Computed values

SrCaSn in Pnma; r2SCAN; density: 3.90 g/cc; formation energy with respect to competing phases: -36 meV atom⁻¹; E_coh per atom: 3.19 eV atom⁻¹
GaP; r2SCAN; density: 4.12 g/cc; formation energy with respect to competing phases: -454 meV atom⁻¹; E_coh per atom: 3.64 eV atom⁻¹ [experimental value: density 4.129 g/cm³ (zinc-blende, X-ray density from lattice constant), cohesive energy 165.8 kcal/mol]
BeCl2 in P-4m2, no. 115; r2SCAN+rVV10; density: 2.28 g/cc; E_coh per atom: 3.85 eV atom⁻¹ [experimental value: BeCl2 (orthorhombic, Ibam): density 1.9 g/cm³; BeCl2 (phase not stated): cohesive energy 258.9 kcal/mol]
Bi2SrPo4 in R-3m, no. 166; r2SCAN+rVV10; density: 8.42 g/cc; formation energy with respect to competing phases: 49 meV atom⁻¹; E_coh per atom: 2.97 eV atom⁻¹
Sc3LiNa4F14 in C2/m, no. 12; r2SCAN; density: 2.84 g/cc; E_coh per atom: 5.05 eV atom⁻¹
MoO3 in Ama2; r2SCAN; density: 4.58 g/cc; E_coh per atom: 5.55 eV atom⁻¹ [experimental value: MoO3 (Pnma): density 4.69 g/cm³ (298 K); MoO3 (orthorhombic, Pnma): cohesive energy 2136 kJ/mol (atomization energy at 0 K)]
U2CsSe6 in Immm, no. 71; r2SCAN+rVV10; density: 6.83 g/cc; formation energy with respect to competing phases: -21 meV atom⁻¹; E_coh per atom: 4.60 eV atom⁻¹; Fermi-level density of states: 0.14 per eV per atom
PdSiTe in Pca2_1, no. 29; r2SCAN+rVV10; density: 7.26 g/cc; formation energy with respect to competing phases: 90 meV atom⁻¹; E_coh per atom: 4.22 eV atom⁻¹; Fermi-level density of states: 0.08 per eV per atom
KH2PO3S in Cm, no. 8; r2SCAN; density: 2.20 g/cc
orthorhombic CrDyO3; r2SCAN+U; density: 7.99 g/cc; formation energy with respect to competing phases: -68 meV atom⁻¹ [experimental value: density 7850 kg/m³]
PdCsCl3 in Pm-3m, no. 221, no spin; r2SCAN+rVV10; density: 4.67 g/cc; E_coh per atom: 3.26 eV atom⁻¹; Fermi-level density of states: 0.239 per eV per atom
ZrBaGe3O9 in P-6c2, no. 188; r2SCAN; density: 4.47 g/cc; formation energy with respect to competing phases: 12 meV atom⁻¹; E_coh per atom: 5.69 eV atom⁻¹